With r2SCAN meta-GGA, we obtain for tetragonal Ni₂PdGa₃ (space group P4/mmm, tetragonal) a Bader volume averaged over Ni sites of 12.2 Å^3, a Bader volume averaged over Pd sites of 16.4 Å^3 and a Bader volume averaged over Ga sites of 12.0 Å^3. Calculations on monoclinic Y₃IrCu₃ (space group C2/m, monoclinic) with r2SCAN meta-GGA yield an unscreened Drude ħω_p of 3.08 eV, a minimum Drude plasma frequency over polarization directions of 2.45 eV, a position of the lowest plasmon resonance of 12.93 eV, a −Re(ε)/Im(ε) at a wavelength of 633 nm of 0.22, a solar absorptivity of the opaque material of 41 % and a visible light transmittance of a 10 nm film of 28 %.